When orthorhombic Co1 Ni2 Rb2 S4 (space group Fmmm) is calculated with r²SCAN, the magnetisation is 0.058 T.

When monoclinic Ca2 Li4 Mg1 N6 Si2 (space group C2/m) is calculated with HSE, the calculated band gap is 4.59 eV.

When hexagonal Os2 Sc1 (space group P63/mmc) is calculated with r²SCAN, the states at the Fermi level is 0.88 per eV per atom.

When tetragonal Ir9 Ru1 W2 (space group P4/mmm) is calculated with r²SCAN, the states at Fermi level with spin-orbit coupling is 0.77 per eV per atom and the cohesive energy with spin-orbit coupling is 6.77 eV/atom.